{"compound": "hexagonal tantalum mononitride", "space_group": "#189", "system": "manganese impurity atoms dissolved, chemical potentials bounded by the elemental phases or spontaneous vacancy formation, competing compounds not considered", "method": "optB86b-vdW on r²SCAN geometries", "remark": "the same calculation in r2SCAN missed its lab check; may not be converged with the cell's size; this route is in doubt", "activation energy for Ta-vacancy-mediated diffusion at equilibrium under Ta-rich conditions, referenced to the most stable site [eV]": 7.28, "N-rich equilibrium activation enthalpy of diffusion via V_Ta, with its most stable site as the zero of energy [eV]": 4.60}